First-principles data

Na$_2$WS$_4$ [P$\bar{4}$2$_1$c, #114] by DFT-PBE => heat of formation -0.9 eV/atom
double perovskite Ca₂FeMoO₆ by r2SCAN+U => density ρ 4.73 g/cm3, energy above the convex hull of competing phases 4 meV per atom